{"compound": "InGa7N8", "space_group": "Pm", "system": "C substituting for N (site 7 of 8), 1 in 16", "method": "r2SCAN+D3(BJ)", "energy of substitution [eV]": 3.62}
{"compound": "TiMo2S3Se3", "space_group": "Cm, monoclinic", "system": "P_S defect (next to 1 Mo and 2 Ti), 1 out of 9", "method": "r2SCAN+D3(BJ)", "energy of substitution [eV]": 1.93}
{"compound": "PbSi3", "space_group": "P-4m2, tetragonal", "system": "In_Pb defect, 1 out of 8", "method": "r2SCAN meta-GGA", "energy of substitution [eV]": -0.21}
{"compound": "Mg4Ir2GeSi", "space_group": "P-6m2, hexagonal", "system": "Ga_Ge defect, 1 out of 4", "method": "MACE-MPA-0 (machine-learned potential)", "energy of substitution [eV]": -0.16}
{"compound": "VRh3", "space_group": "Pm-3m", "system": "Bi substituting for Rh, 1 in 24", "method": "r2SCAN+rVV10", "energy of substitution [eV]": 1.59}
{"compound": "LaAl4", "space_group": "Immm", "system": "Hf substituting for La, 1 in 5", "method": "HSE06 hybrid DFT", "energy of substitution [eV]": 2.83}
{"compound": "Pb2Sn4Se5Te", "space_group": "P3m1, trigonal", "system": "In_Sn defect (site 2 of 4), 1 out of 12", "method": "DFT-LDA", "remark": "doubtful: it includes the strain energy of another functional's geometry", "energy of substitution [eV]": -0.02}
{"compound": "Pb5SnTe6", "space_group": "P-3m1, trigonal", "system": "In_Pb defect (site 1 of 3), 1 out of 15", "method": "HSE06 hybrid DFT", "remark": "doubtful: it includes the strain energy of another functional's geometry", "energy of substitution [eV]": 0.56}
{"compound": "Ga2TeS", "space_group": "Cm, monoclinic", "system": "Hg_Ga defect (site 1 of 6), 1 out of 18", "method": "rVV10", "energy of substitution [eV]": 1.42}
{"compound": "VN", "space_group": "I41md", "system": "Ni substituting for V, 1 in 18", "method": "r2SCAN meta-GGA", "energy of substitution [eV]": 4.41}
{"compound": "Ag2ZnGeTe4", "space_group": "I-4, tetragonal", "system": "Bi_Te defect, 1 out of 16", "method": "DFT (PBEsol)", "energy of substitution [eV]": 1.12}
{"compound": "β-Ge3N4", "system": "Be_Ge defect, 1 out of 18", "method": "HSE06 hybrid DFT", "energy of substitution [eV]": 2.13}